* MoOF₃_ads on molybdenum (110): detailed balance with unit sticking on optB88-vdW//rev-vdW-DF2 (remark: the same calculation in rev-vdW-DF2 missed its lab check on binding energies) log10 of the desorption rate constant in s⁻¹ (200 °C) -25.4, log10 of the desorption rate constant in s⁻¹ (300 °C) -17.6, log10 of the desorption rate constant in s⁻¹ (400 °C) -12.2
* gaseous MoOI2, name: diiodooxomolybdenum: B2GP-PLYP-D3(BJ)//ωB97X-D3(BJ) (remark: not checked against measurements; probably a little low, as the bonds to iodine come out too short) vertical electron affinity 2.11 eV, anion vertical detachment energy 2.24 eV
* Al(N(CH₃)₂)2Br* → Al(N(CH₃)₂)2* + Br* on the Al/Sc-terminated Al₃Sc(111) surface: rev-vdW-DF2 (remark: this method puts whole depositions too far uphill) reaction energy (each species adsorbed separately) -0.04 eV
* NiSi (Pnma), Al-O pair (Al on Si's site and O off-centre on a vacant Ni site), MnP type structure, 96-site supercell, 3.64 Å apart, on lattice sites 4.09 Å apart, sharing no host neighbours, O beside 3 Si: r²SCAN shortest O-Si distance 1.74 Å, displacement of O off the lattice site 1.12 Å
* TiO₂:Ge (rutile, 1 Ge_Ti in 8 f.u.), stress-free, space group C2/m, the ideal rutile cell's axes a ≤ b, single domain at 0 K and fixed strain: r²SCAN+rVV10 with PBEsol's Born charges and ε∞ (remark: this method missed its lab check; undoped rutile TiO2 comes out much too soft) permittivity between fields of ±1 MV/cm (along c) 142, polarization induced by 1 MV/cm (along c) 12.50 μC/cm², energy density stored at 1 MV/cm (along c) 5.98 J/cm³
* the gas-phase dissociative electron attachment e⁻ + HfMeCl3 → HfMeCl2 + Cl⁻: r²SCAN-D4//ωB97X-D3(BJ) (remark: not checked against measurements) thermochemical threshold energy at 0 K 1.86 eV
* one Ne atom on free-standing graphene with a divacancy whose 4 rim atoms are replaced by O: rev-vdW-DF2 on r²SCAN+rVV10 geometries (remark: r2SCAN+rVV10 missed its lab check on the few such cases measured) adsorption energy (in its physisorption well, negative if bound) -0.045 eV
* OH/H-terminated Si(100)-(2×1) (one of each per dimer, all OH on the same side of the dimer row), reaction O-[C3H9Si]* + MoO2Cl2 → O-MoOCl2(O[C3H9Si])* at a full inhibitor layer of (dimethylamino)trimethylsilane (bound by SiMe3(NMe2) + H* → SiC3H9* + C2H7N; 3.4 per nm²), less one molecule per cell,, cell footprint 1.18 nm², gas pressure set to 10 Pa: transition-state theory on rev-vdW-DF2//r²SCAN+rVV10 (remark: not checked against measurements; the product can fall back, so it assumes a further step that takes 1 s; with estimated vibrations) log10 of the net rate per site in s⁻¹, ignoring competing reactions (250 °C) -9.3, log10 of the net rate per site in s⁻¹, ignoring competing reactions (400 °C) -10.0, log10 of the net rate per site in s⁻¹, ignoring competing reactions (550 °C) -10.7
* polar orthorhombic (Pca21) ZrO2 with Ce on 6.25% of the cation sites, (001) film at 0% biaxial strain, one quasi-random Zr30Ce2O64 cell, uniform polarization reversal with the polar and spacer layers swapping roles: HSE06 on r²SCAN+rVV10 geometries (remark: not checked against measurements) switching barrier 32.6 meV per formula unit
* ZnInGaO4 (R3m), Co on Ga's site, ordered model, neutral, 2 unpaired electrons: r²SCAN distance from Co to O (the nearest O) 1.86 Å, stretching force constant between Co and O (the nearest O) 8.9 eV/Å², distance from Co to O (the 2nd to 4th nearest O) 1.93 Å, stretching force constant between Co and O (the 2nd to 4th nearest O) 5.8 eV/Å², distance from Co to O (the 5th nearest O) 1.95 Å, stretching force constant between Co and O (the 5th nearest O) 5.8 eV/Å²
* non-polar orthorhombic (Pbcn) HfO2 with Zr on 50% of the cation sites, with the dopants filling adjacent cation planes in turn, normal to the polar phase's b axis, Hf₁₆Zr₁₆O₆₄ supercell, zero stress: r²SCAN shortest edge of the pseudocubic cell 4.946 Å, middle edge of the pseudocubic cell 5.228 Å, longest edge of the pseudocubic cell 5.732 Å
* gallium nitride, Wᵢ defect, charge +3, spin 1/2, about Cs symmetry, nucleus: Ga with 3 N at 1.94 to 1.95 Å, 1 W at 2.40 Å and 5 Ga at 2.48 to 2.56 Å, part of the defect, 2.4 Å from the atom with the most spin: r²SCAN on HSE06 geometries (remark: the isotropic part lacks core polarization; in a test radical the isotropic part was over 25% off the all-electron value) isotropic ⁶⁹Ga hyperfine coupling a -465 MHz, axial ⁶⁹Ga hyperfine coupling b (A∥ = a + 2b) -10.7 MHz
* surface-bound AlF on the mixed Al/Ni-terminated (110) plane of NiAl, supercell area of 0.94 nm²: rev-vdW-DF2 (remark: not checked against measurements; the surface itself rearranges) mean adsorption energy per adsorbate (negative if bound) (12.8 per nm²) -2.16 eV
* gaseous (CH3)2CHNC(CH3)N: ωB97M-V//ωB97X-D3(BJ) (remark: not checked against measurements) adiabatic electron affinity 1.87 eV
* gaseous Zn(EtCp), name: (ethylcyclopentadienyl)zinc: ωB97X-D3(BJ) zero-point energy 3.817 eV
* the gas-phase reaction BiH2(NHtBu) → BiH + tBuNH2: transition-state theory on CCSD(T)//PBE0-D3(BJ) (remark: not checked against measurements; the products need a change of spin) log10 of the high-pressure rate constant in s⁻¹ (200 °C) -2.2, log10 of the high-pressure rate constant in s⁻¹ (300 °C) 0.5, log10 of the high-pressure rate constant in s⁻¹ (400 °C) 2.4
* an O vacancy with added NH near the interface of amorphous Al2O3 on amorphous InGaZnO4, 2.4 Å into the amorphous InGaZnO4 from interface 1: TASK (remark: one site in one model; shallow levels aren't counted) stable charge with the Fermi level at the VBM of amorphous InGaZnO4 2 e, stable charge with the Fermi level at the CBM of amorphous InGaZnO4 0.00 e
* a single N adatom on bare AlN(10-10): r²SCAN+rVV10 distance to the nearest Al atom (at the easiest hop's saddle) 1.92 Å, height above the clean surface's outermost atom (at the easiest hop's saddle) 1.76 Å, Bader charge (at the easiest hop's saddle) -0.77 e, magnitude of its Hirshfeld spin moment (at the easiest hop's saddle) 1.88 μB
* the reaction Mo(N(CH3)2)(NH3)* → Mo(N(CH3)2)(NH2)* + H* on Mo/N-terminated β-Mo2N(001): rev-vdW-DF2 N-H distance in the transition state (breaking bond) 1.34 Å, magnitude of the transition state's imaginary frequency (rigid slab) 1143 cm-1, net Bader charge on the adsorbate in the transition state -0.33 e, zero-point correction to the forward barrier -0.17 eV
* clean (110) facet of W, tetrakis(dimethylamido)hafnium adsorbed on a full inhibitor layer of butanethiol (bound by BuSH → C4H9* + S* + ½ H2; 2.7 per nm²), cell footprint 1.48 nm², gas pressure set to 10 Pa: transition-state theory on optB88-vdW//r²SCAN+rVV10 (remark: not checked against measurements; with estimated vibrations) log10 of the equilibrium fractional coverage by the intact molecule, ignoring reactions (250 °C) -5.5
* wurtzite GaN doped with 8.33% Y on the cation sites, 0 GPa, Ga₄₄Y₄N₄₈ quasirandom supercell, single configuration: LDA (remark: not checked against measurements) static permittivity perpendicular to c (at fixed strain) 10.31, static permittivity along c (at fixed strain) 11.78
* indium phosphide, W_In defect, +1 charge state with 2 unpaired e⁻, excluding scattering by free carriers: PBEsol (partly with r²SCAN force constants) + T-matrix and Boltzmann transport (remark: the same calculation in r2SCAN missed its lab check on dopants that give free carriers; the defect's scattering is probably a little low; leaves out scattering by the defect's spin or reorientation) lattice thermal conductivity at 300 K (1e17 defects/cm³) 51.1 W/(m K), lattice thermal conductivity at 300 K (1e18 defects/cm³) 50.3 W/(m K), lattice thermal conductivity at 300 K (1e19 defects/cm³) 44.7 W/(m K), lattice thermal conductivity at 300 K (1e20 defects/cm³) 26.5 W/(m K), lattice thermal conductivity at 300 K (1e21 defects/cm³) 11.7 W/(m K)
* acac adsorbed on Rh(111), acac: acetylacetonate: RPBE//rev-vdW-DF2 (remark: the same calculation in rev-vdW-DF2 missed its lab check) formation energy (against CH4(g), H2O(g) and H2(g)) 6.76 eV
* the reaction CH3C(C)C(CH)O* → CH3C(C)CO* + CH* on Ru(0001): r²SCAN+rVV10//rev-vdW-DF2 (remark: not checked against measurements) reaction energy (each species adsorbed separately) -0.74 eV